DFT results

cubic cobalt disilicide [Fm-3m], P_i | RPBE (remark: not checked against measurements; a host atom left its site as it relaxed) | formation energy relative to that of P's most stable site (extreme Co-rich limit, where a native defect costs no energy) 1.18 eV | formation energy relative to that of P's most stable site (extreme Si-rich limit, where a native defect costs no energy) 1.11 eV | formation energy relative to that of P's most stable site (chemical potentials midway between their two extremes) 0.95 eV
orthorhombic rhodium monosilicide [Pnma], P_i | RPBE (remark: not checked against measurements; a host atom left its site as it relaxed; may not be converged with the cell's size; may depend on the cell's size) | formation energy relative to that of P's most stable site (extreme Rh-rich limit, where a native defect costs no energy) 4.38 eV | formation energy relative to that of P's most stable site (extreme Si-rich limit, where a native defect costs no energy) 1.54 eV | formation energy relative to that of P's most stable site (chemical potentials midway between their two extremes) 2.96 eV
tetragonal moly disilicide [I4/mmm], off-center P on the Mo site | GGA-PBEsol (remark: not checked against measurements) | formation energy relative to that of P's most stable site (extreme Mo-rich limit, where a native defect costs no energy) 8.86 eV | formation energy relative to that of P's most stable site (extreme Si-rich limit, where a native defect costs no energy) 0.23 eV | formation energy relative to that of P's most stable site (chemical potentials midway between their two extremes) 4.55 eV
orthorhombic titanium disilicide [Fddd], off-center P on the Ti site, lattice parameters ordered a < b < c | RPBE (remark: not checked against measurements) | formation energy relative to that of P's most stable site (extreme Ti-rich limit, where a native defect costs no energy) 5.32 eV | formation energy relative to that of P's most stable site (extreme Si-rich limit, where a native defect costs no energy) 0.28 eV | formation energy relative to that of P's most stable site (chemical potentials midway between their two extremes) 2.80 eV
cubic wolfram [Im-3m], P_i | r²SCAN (remark: not checked against measurements; may not be converged with the cell's size) | formation energy relative to that of P's most stable site 4.28 eV
orthorhombic platinum monosilicide [Pnma], P_i | r²SCAN (remark: not checked against measurements; the crystal distorts easily, so it may depend on the cell) | formation energy relative to that of P's most stable site (extreme Pt-rich limit, where a native defect costs no energy) 3.12 eV | formation energy relative to that of P's most stable site (extreme Si-rich limit, where a native defect costs no energy) 2.56 eV | formation energy relative to that of P's most stable site (chemical potentials midway between their two extremes) 2.84 eV
CuAl2 [I4/mcm], P on Cu's site | RPBE (remark: not checked against measurements) | formation energy relative to that of P's most stable site (extreme Cu-rich limit, where a native defect costs no energy) 0.82 eV | formation energy relative to that of P's most stable site (extreme Al-rich limit, where a native defect costs no energy) 0.00 eV | formation energy relative to that of P's most stable site (chemical potentials midway between their two extremes) 0.25 eV
cubic aluminium [Fm-3m], P_i | GGA-PBEsol (remark: not checked against measurements; a host atom left its site as it relaxed; may not be converged with the cell's size) | formation energy relative to that of P's most stable site 1.38 eV